First-principles data

HISS run on O vacancy with added NH near the interface of amorphous HfO2 on amorphous In2O3, 6.5 Å from interface 1 on the amorphous In2O3 side (remark: one site in one model; a metastable level in HSE06; the passivant doesn't stay bonded at the defect; the same calculation in HSE06 missed its lab check) finished: E_t − E_v (+1/0), a-In2O3 = 1.88 eV